When C13H9CoNO5 (space group C2/c) is calculated with r²SCAN+rVV10, the C11 is 80.0 GPa, the C12 is 35.6 GPa, the C13 is 33.5 GPa, the C22 is 42.4 GPa, the C23 is 14.5 GPa and the C33 is 47.6 GPa.